{"formula": "α-cristobalite SiO2(101) slab with single (Q3) silanols at a coverage of 4.9 nm⁻²", "case": "C atom (bonded to H and 3 C; one of 3 alike) of intact adsorbed Al(iBu)3, adsorbed at a surface density of 0.61 × 10¹⁴ per cm²", "xc": "r²SCAN ΔSCF on r²SCAN+rVV10 geometries", "remark": "its lab check passed, but had no case like this", "C 1s BE (vs. E_vac of the adsorbate-free surface, one-point calibration to experiment) [eV]": 289.71}